crystal & space group & system & functional & remark & result & lab value \\
\hline
zincblende GeC & F$\bar{4}$3m, No. 216 & - & GFN1-xTB (tight binding) & - & highest Γ-point phonon frequency of the simulation cell 665.0 1/cm; mixing energy relative to C and Ge in the Fd$\bar{3}$m structure 1050 meV atom⁻¹ & - \\
ZnCd$_{2}$Te$_{3}$ & I$\bar{4}$m2, No. 119 & point defect Mn$_{\mathrm{Zn}}$, site fraction 1/5 & DFT-PBE & - & calculated largest spacing between adjacent energy levels near the Fermi level 0.659 eV; calculated ε(lowest unoccupied) − ε(highest occupied) 0.659 eV & - \\
GaIn$_{5}$Te$_{6}$ & - & two-dimensional (2D) nanosheet & DFT-PBEsol & - & electron affinity 3.8 eV & - \\
MoSeTe & P$\bar{3}$m1, No. 164 & two-dimensional (2D) nanosheet, 2L & revTPSS & - & ionisation energy 4.3 eV & - \\
In$_{3}$P$_{2}$Sb & P3m1, No. 156 & - & PET-OMat-S+D3(BJ) (machine-learned potential) & - & average volume per atom 29 Å3/atom & - \\
(010)-oriented GaAlAs$_{2}$ surface & Cm, No. 8 & thickness t = 6.0 Å & DFT-r2SCAN & - & calculated bandgap energy 1.2 eV & - \\
WSeTe & - & Nb substituting for W in a sheet, 25% Nb & DFT-PBE & - & thickness t measured between outermost atomic centres 3.496 angstrom; average nearest-neighbor distance at the 6-coordinate dopant site 2.685 angstrom; change in the in-plane area per atom 2.983 % & - \\
(110)-oriented alpha-InCuSe$_{2}$ surface & - & thickness t = 4.1 Å & PET-OMAD-S (machine-learned potential) & - & surface formation energy 0.3 J m-2 & - \\
NbFeBa$_{2}$O$_{6}$ & P4/mmm, No. 123 & - & DFT-PBEsol & not the ground state & lattice constant a 3.984 angstrom; c lattice constant 8.204 angstrom & - \\
(100)-oriented ZrO$_{2}$ surface & Pca2$_{1}$, No. 29 & thickness t = 10.5 Å & rigid-ion Morse (force field) & doubtful: the cells may differ in a second way, such as a distortion that only some of them made, so their differences needn't come from the stated change & surface formation energy 2.8 J m-2 & ZrO2 (amorphous): mean surface energy = 0.7 J/m² (surface enthalpy, derived from calorimetric data) \\
GeO$_{2}$ & P4$_{3}$2$_{1}$2, No. 96 & - & DFT (LDA) & doubtful: it includes the strain energy of another functional's geometry & formation energy from the elements -1.8 eV/atom & GeO2 (quartz type, P3121): formation enthalpy = -131.7 kcal/mol \\
(11$\bar{2}$0)-oriented Zn$_{2}$Hg$_{2}$Se$_{2}$TeS surface & R3m, No. 160 & thickness t = 8.6 Å & DFT (LDA) & - & ionisation energy 5.6 eV & - \\
RuPtO4 & Cmmm & - & DFT-PBE & - & near-Fermi-level density of states (DOS, window half-width ≈ 0.4 eV) 0.538 states/eV per atom & - \\
(010)-oriented B$_{2}$NAs surface & C2/m, No. 12 & thickness t = 6.6 Å & DFT-r2SCAN & - & ionisation energy 5.2 eV & - \\
PtCu & P4mm & (110) surface, 7.7 Å film & DFT (LDA) & - & average distance from each atom to its closest neighbor 2.511 angstrom; film thickness measured between the outermost atomic centers 5.733 angstrom; shortest interatomic contact 2.412 angstrom & - \\
NiAl & - & (001) film, about 10 Å thick (on the ordered crystal's own axes), with Ge for the outermost Al & DFT-r2SCAN & - & calculated bandgap energy 0.0 eV & - \\
Ca3CTe & Pm-3m & - & revPBE+D3(BJ) & - & incompressibility 52 GPa & - \\
(100)-oriented VMnP$_{2}$ surface & Pmn2$_{1}$, No. 31 & thickness t = 9.2 Å & AM05 & doubtful: it includes the strain energy of another functional's geometry & surface formation energy 2.2 J m-2 & - \\
wilkmanite (Ni$_{3}$Se$_{4}$) & - & (110) slab, thickness t = 6.9 Å & DFT-PBE & - & surface formation energy 0.4 J m-2 & - \\
(100)-oriented TaCrO$_{4}$ surface & Pmn2$_{1}$, No. 31 & thickness t = 7.6 Å & DFT-PBEsol & - & ionisation energy 5.3 eV & - \\
MoN & P6$_{3}$/mmc, No. 194 & point defect W$_{\mathrm{Mo}}$ (site 2 of 2), 25% W substitution & DFT-PBEsol & - & near-Fermi-level density of states (DOS, window half-width ≈ 0.4 eV) 0.394 states/eV per atom & - \\
inverse Heusler RuMn$_{2}$Si & - & - & DFT (LDA) & doubtful & net magnetization 0.5 μB per atom & - \\
Mg2Ge3O8 & - & (100) film, about 10 Å thick (on the ordered crystal's own axes), with Zn for the outermost Mg & LAK & - & electron affinity 3.2 eV & - \\
(11$\bar{2}$0)-oriented InAlGaP$_{3}$ surface & P3m1, No. 156 & thickness t = 5.9 Å & r²SCAN+D3(BJ)-ATM & - & ionisation energy 5.7 eV & - \\
(10$\bar{1}$1)-oriented GeSb$_{2}$Te$_{4}$ surface & R$\bar{3}$m, No. 166 & thickness t = 11.0 Å & DFT-r2SCAN & - & near-Fermi-level density of states (DOS, window half-width ≈ 0.2 eV) 0.298 states/eV per atom & - \\
Mo$_{2}$MgCdO$_{8}$ & P2, No. 3 & - & DFT-r2SCAN & doubtful & direction-averaged hole mass m$_{h}$ (harmonic mean) 1.905 m0 & - \\
SrSnPb2 & P4/mmm & - & WC & - & formation energy from the elements -0.5 eV/atom & - \\
(110)-oriented CoTi surface & Pm$\bar{3}$m, No. 221 & thickness t = 8.3 Å & DFT-PBEsol & - & surface formation energy 2.0 J m-2 & - \\
TiMoS4 & P-6m2 & Bi substituting for S (next to 3 Ti), 1 in 16 & PBE+D3(BJ) & - & lattice constant a 3.191 angstrom; c lattice constant 12.48 angstrom; average nearest-neighbor distance at the 3-coordinate dopant site 3.030 angstrom; ΔV/V (per-atom volumes) 3.316 % & - \\
AlPtCo$_{2}$ & Pmmm, No. 47 & - & EAM (force field) & without LO-TO splitting & top zone-centre optical mode 299 1/cm & - \\
TaZrN$_{2}$ & C2/m, No. 12 & - & DFT-PBEsol & - & shortest interatomic contact 2.184 angstrom & - \\
Sn$_{3}$ZrS$_{8}$ & P2/m, No. 10 & two-dimensional (2D) nanosheet, 2L & DFT (LDA) & - & electron affinity 6.2 eV & - \\